rev-vdW-DF2 gives Na4GaI5 (space group C2/m) a ΔH_f of -1.4 eV atom⁻¹.

hybrid DFT (HSE06) gives K2NaAsBr2Cl4 (space group I4/mmm) a ΔH_f of -1.4 eV atom⁻¹.

DFT (r2SCAN) predicts that Hf2TiSnC4 (space group P3m1) has a ΔH_f of -0.2 eV atom⁻¹.

GAM predicts that ordered InP0.4Sb0.6 (space group R3m, No. 160) has a ΔH_f of 0.0 eV atom⁻¹.

DFT-PBEsol predicts that Fe2Co4AlGaC2 (space group I4/mmm, No. 139) has a ΔH_f of -0.2 eV atom⁻¹.

hybrid DFT (HSE06) predicts that Mg2CuAlSe4 (space group I-42m, No. 121) has a ΔH_f of -1.1 eV atom⁻¹.

GAM predicts that AuSbSe2 (space group R-3m, No. 166) has a ΔH_f of 0.1 eV atom⁻¹.

PET-OMAD-S (machine-learned potential) predicts that Au3Al2 (space group I4/mmm) has a ΔH_f of -0.4 eV atom⁻¹.

revTPSS gives HfPbO4 (space group I-4m2, No. 119) a ΔH_f of -2.2 eV atom⁻¹.

DFT (LDA) gives Zr2NiSi2 (space group Immm) (remark: doubtful: it includes the strain energy of another functional's geometry) a ΔH_f of -1.0 eV atom⁻¹.

MACE-MPA-0 (machine-learned potential) gives Nb4Ti2Mo3 (space group P-3m1, No. 164) a ΔH_f of 0.0 eV atom⁻¹.

SCAN gives Sr3ZnN (space group Pm-3m, No. 221) (remark: doubtful: it includes the strain energy of another functional's geometry) a ΔH_f of -0.4 eV atom⁻¹.

DFT-PBEsol predicts that LaSc2In2N5 (space group C2/m, No. 12) has a ΔH_f of -1.0 eV atom⁻¹.

MS1 gives LaRuGe (space group P63/mmc) (remark: doubtful: it includes the strain energy of another functional's geometry) a ΔH_f of -0.6 eV atom⁻¹.

r2SCAN+D3(BJ) predicts that KAlSbH (space group R3m) (remark: doubtful: it includes the strain energy of another functional's geometry) has a ΔH_f of -0.4 eV atom⁻¹.

PET-MAD-S 1.6 (machine-learned potential) predicts that CsRb2LiF4 (space group Imm2) has a ΔH_f of -2.9 eV atom⁻¹.